cubic KO3Ta
functional: r2SCAN
VRH shear modulus G: 135.3 GPa
Young's modulus (Voigt–Reuss–Hill average): 334.0 GPa
ω_max(Γ) of the simulation cell: 929.1 1/cm
VRH Poisson's ratio: 0.234
v_L (polycrystal): 7.458 km s⁻¹
v_t (polycrystal): 4.395 km s⁻¹
expt.: shear modulus 124 GPa, Young's modulus 316 GPa, Poisson's ratio 0.27

As3CsHgO6 (R3)
functional: r2SCAN
remark: doubtful
a-axis lattice constant: 9.801 Å
mean Hg-site bond distance (CN = 3): 2.420 Å

PbSe2Sn (R-3m)
functional: PBEsol0
calculated energy band gap: 0.80 eV

O6Pb2SnZr (Fm-3m)
functional: r2SCAN+rVV10
enthalpy of formation: -2.20 eV per atom